First-principles data

Crystal & System & Theory & Remark & Increase in potential energy at t = 58.06 fs [eV] \\
\hline
fluorinated monoclinic HfO2(001), with 7.6 bridging F per nm², then modified (added HF: 0.9 per nm²) & recoil ejection of F from the surface, kick along the outward normal to the F atom, which has 1 F-Hf bond to the surface and is outermost, 1.06 nm² cell at 0 K, one trajectory after a recoil of 8.155 eV & r²SCAN molecular dynamics & the fragment may still share charge with the slab where its flight was stopped & 5.80 \\